{"formula": "InGaZnO4 (amorphous, low density, 4.75 g/cm³)", "case": "Zn atom (neighbours O at 1.91, 1.94, 2.02 and 2.12 Å; nearest metal Ga at 2.81 Å; 6.9 Å from the defect) at an O vacancy holding one H (charge 0; as H on metal; the missing O was bonded to 1 Ga and 2 Zn; nearest metals Ga at 1.7 Å, Zn at 2.8 Å, Zn at 2.8 Å, In at 3.0 Å and In at 3.6 Å)", "xc": "r2SCAN", "remark": "a learned potential made the glass; this form is never the stable one in HSE06", "local s spin magnetization inside the PAW sphere [electrons]": 0.004, "p-orbital spin population in the atom's PAW sphere [electrons]": 0.004, "d contribution to the atomic spin moment inside the PAW sphere [electrons]": 0.004}